Compound  Case  Theory  Remark  Cl 2p3/2 BE (vs. E_vac of the adsorbate-free surface, one-point calibration to experiment) [eV]
Si(111):Cl with a single Cl on every topmost Si atom  surface Cl atom (bonded to Al of the adsorbate; 3.0 Å above the adsorbate-free surface's top heavy atom) beside reacted AlMe3 (split into C2H6AlCl (with Cl from the slab, with no bond to the surface) and CH3 (on Si)), coverage 0.87 per nm²  PBEsol ΔSCF on r2SCAN+rVV10 geometries  its lab check passed, but had no case like this; other products may be lower  204.19